DFT results

Task: estimate the DFT (r2SCAN) result for B for Si in plane 3 (site 1, with 4 Si as neighbours) at a contact of amorphous Ti0.50Si0.50 on Si, sample 10.
Answer: volume added by the dopant -11.4 Å³, energy left once the dopant is taken out 0.0016 eV and volume change left once the dopant is taken out, in size 0.38 Å³

Q: What does DFT (r2SCAN) give for sample 14 of silicon contacted by amorphous Ti<sub>0.50</sub>Si<sub>0.50</sub> with the Si atom at site 3 of plane 1 (adjacent to 4 Ti and 2 Si) replaced by As?
A: The volume added by the dopant is 2.43 Å³, the energy left once the dopant is taken out is 0.00029 eV and the volume change left once the dopant is taken out, in size is 0.045 Å³.

Task: estimate the DFT (r2SCAN) result for Sb for Si in plane 5 (site 4, with 4 Si as neighbours) at a contact of amorphous Ti0.50Si0.50 on Si, sample 14.
Answer: volume added by the dopant 7.57 Å³, energy left once the dopant is taken out 0.00015 eV and volume change left once the dopant is taken out, in size 0.22 Å³

Task: estimate the DFT (r2SCAN) result for the Ga_Si defect at film site 5 of Si/a-Ti<sub>0.50</sub>Si<sub>0.50</sub> interface sample 6 (coordination environment: 6 Ti, 2 Si).
Answer: volume added by the dopant 0.879 Å³, energy left once the dopant is taken out 0.00053 eV and volume change left once the dopant is taken out, in size 0.14 Å³

Q: What does DFT (r2SCAN) give for indium incorporated on the silicon site surrounded by 1 Ti, 1 Ge and 3 Si (plane 1, site 1) in sample 17 of Si<sub>0.5</sub>Ge<sub>0.5</sub> contacted with amorphous Ti<sub>0.50</sub>(Si,Ge)0.50?
A: The volume added by the dopant is 8.64 Å³, the energy left once the dopant is taken out is 0.00039 eV and the volume change left once the dopant is taken out, in size is 0.16 Å³.

Task: estimate the DFT (r2SCAN) result for Ga for Si in plane 3 (site 1, with 2 Ge and 2 Si as neighbours) at a contact of amorphous Ti0.50(Si,Ge)0.50 on Si0.5Ge0.5, sample 3.
Answer: volume added by the dopant -4.83 Å³, energy left once the dopant is taken out 0.0012 eV and volume change left once the dopant is taken out, in size 0.19 Å³

Q: What does DFT (r2SCAN) give for substitutional Se on Si site 1 (1 Ge and 3 Si neighbors) in layer 5 of the a-Ti<sub>0.33</sub>(Si,Ge)0.67/Si<sub>0.5</sub>Ge<sub>0.5</sub> interface (sample 4)?
A: The volume added by the dopant is 8.41 Å³, the energy left once the dopant is taken out is 0.0011 eV and the volume change left once the dopant is taken out, in size is 0.24 Å³.

Q: What does DFT (r2SCAN) give for Al for Si in the film (site 1, with 2 Ti and 4 Si as neighbours) at a contact of amorphous Ti0.50Si0.50 on Si, sample 6?
A: The volume added by the dopant is 3.25 Å³, the energy left once the dopant is taken out is 0.00073 eV and the volume change left once the dopant is taken out, in size is 0.15 Å³.